DFT results

Q: What does scalar-relativistic r2SCAN give for the gallium–selenium neutral-atom pair in isolation (unrestricted formalism, lowest electronic state obtained)?
A: The expectation value of S² (1.2 Å apart) is 0.75, the expectation value of S² (1.3 Å apart) is 0.75, the expectation value of S² (1.4 Å apart) is 0.75, the expectation value of S² (1.5 Å apart) is 0.75, the expectation value of S² (1.6 Å apart) is 0.75 and the expectation value of S² (1.8 Å apart) is 0.76.

Q: What does scalar-relativistic r2SCAN give for the carbon–cadmium neutral-atom pair in isolation (unrestricted formalism, lowest electronic state obtained)?
A: The expectation value of S² (1.6 Å apart) is 2.05, the expectation value of S² (1.8 Å apart) is 2.16 and the expectation value of S² (2 Å apart) is 2.21.

Q: What does scalar-relativistic r2SCAN give for the iron–platinum neutral-atom pair in isolation (unrestricted formalism, lowest electronic state obtained)?
A: The expectation value of S² (1.3 Å apart) is 2.01, the expectation value of S² (1.4 Å apart) is 6.02, the expectation value of S² (1.5 Å apart) is 6.03, the expectation value of S² (1.6 Å apart) is 6.03, the expectation value of S² (1.8 Å apart) is 6.04 and the expectation value of S² (2 Å apart) is 6.04.

Q: What does scalar-relativistic r2SCAN give for the manganese–selenium neutral-atom pair in isolation (unrestricted formalism, lowest electronic state obtained)?
A: The expectation value of S² (1.2 Å apart) is 8.76, the expectation value of S² (1.3 Å apart) is 8.76, the expectation value of S² (1.4 Å apart) is 8.77, the expectation value of S² (1.5 Å apart) is 8.78, the expectation value of S² (1.6 Å apart) is 8.79 and the expectation value of S² (1.8 Å apart) is 8.82.